DFT results

When trigonal ordered Si<sub>0.5</sub>Sn<sub>0.5</sub> (#164) is calculated with MS2, the near-Fermi-level density of states (DOS, window half-width ≈ 0.4 eV) is 0.117 states/eV per atom.